| formula | symmetry | case | experiment | theory | remark | result |
|---|---|---|---|---|---|---|
| GaAl4P2As3 | Imm2 | - | - | PET-OMat-S (machine-learned potential) | - | ΔEf -0.5 eV atom⁻¹ |
| MgY4Te5 | I4/m | - | - | PET-OMat-S (machine-learned potential) | - | ΔEf -1.2 eV atom⁻¹ |
| Sr4MoAlO8 | Cmmm | neutral Sr vacancy (site 1 of 2), 28-atom cell | - | r2SCAN meta-GGA | - | average outward movement of the atoms coordinating the defect site 0.094 Å; maximum atomic displacement in the host lattice 0.194 Å |
| cobalt germanide (Co3Ge2) | R-3m | (10-11) surface plane, 8.3 Å film | - | r2SCAN meta-GGA | doubtful | γ_surf 1.4 J/m2 |
| Rh2Sn | Pnma | (001) surface, 8.0 Å film | - | r2SCAN meta-GGA | - | mean nearest-neighbour (NN) spacing 2.646 Å; film thickness (nucleus to nucleus) 6.511 Å; separation of the closest pair of atoms 2.530 Å |
| terbium boride (TbB12) | Fm-3m | - | band gap 0 eV (UB12 type, metallic, no gap) | HSE06 hybrid DFT | - | calculated bandgap energy 0.0 eV |
| intermetallic Zr4TiIn3(100) | I4/mmm | 4.3 Å film | - | DFT-LDA | - | mean density of states in a window of roughly ±0.2 eV centred on EF 1.347 states/eV per atom |
| Pb4S7O | R3 | - | - | MS2 | - | calculated bandgap energy 0.0 eV |